[PBEsol+U] CrGaB2O6 (#148): largest spin moment on one atom = 2.918 μB